Computed values

TASK run on N substituting for O near the a-Al2O3/a-InGa3Zn2O8 interface, 2.5 Å into the amorphous InGa3Zn2O8 from interface 1, at a site bonded to 2 Ga + 2 Zn (remark: one site in one model; shallow levels aren't counted; includes a wider rearrangement of the stack; a more oxidized form may be more stable) finished: lowest-formation-energy charge state with the Fermi level at the valence band edge of amorphous InGa3Zn2O8 = 5 e, charge state of lowest formation energy at the conduction band minimum of amorphous InGa3Zn2O8 = -1 e